Calculated properties

With r²SCAN, we obtain for HfS2Sn in R-3m a reflectivity (450 nm) of 30 %, a reflectivity (550 nm) of 49 %, a reflectivity (633 nm) of 48 % and a reflectivity (650 nm) of 49 %.